DFT results

Q: What does r2SCAN on HSE06 geometries give for Cl substituting for C neighboring vanadium substituting for Si in 4H-SiC (4H polytype, charge +1, spin 3/2, on the quasi-cubic site of C and the quasi-cubic site of Si, about Cs symmetry, nucleus: Si with 4 C at 1.88 to 1.90 Å, 5.62 Å from the atom with the most spin) (remark: the isotropic part lacks core polarization)?
A: The Fermi-contact hyperfine coupling a for silicon-29 is -28.9 MHz and the axial component b of the ²⁹Si hyperfine tensor (A∥ = a + 2b) is -0.66 MHz.

Task: estimate the r2SCAN on HSE06 geometries result for vanadium (V, which isn't a vacancy) on Si's site in beta-Si3N4 in P63/m (charge -2, spin 3/2, about Cs symmetry, nucleus: Si with 4 N at 1.66 to 1.75 Å, 3.18 Å from the atom with the most spin, mean of 2 alike) (remark: the isotropic part lacks core polarization).
Answer: Fermi-contact hyperfine coupling a for silicon-29 -16.9 MHz and axial component b of the ²⁹Si hyperfine tensor (A∥ = a + 2b) -0.68 MHz

Task: estimate the r2SCAN on HSE06 geometries result for Au on Si's site next to interstitial Na in diamond cubic Si in Fd-3m (charge +1, spin 1/2, about Cs symmetry, nucleus: Si with 4 Si at 2.33 to 2.36 Å, 2.33 Å from the atom with the most spin, mean of 2 alike) (remark: the ground state is unsure; the isotropic part lacks core polarization).
Answer: Fermi-contact hyperfine coupling a for silicon-29 -9.85 MHz and axial component b of the ²⁹Si hyperfine tensor (A∥ = a + 2b) -3.94 MHz